Simulation summary

## Si(110) with adsorbed H covering the rest of the surface, band of the Ge-H stretch of GeH3 bonded to Ge (one mode per cell) at the reacting site before the step GeH3* → GeH* + H2(g) (at two bonded surface atoms (Ge-GeH3 and Ge-H)), 1.3 nm² cell
rev-vdW-DF2 results
remark: not checked against measurements
infrared intensity (per cell, field normal to the surface): 0.1 km/mol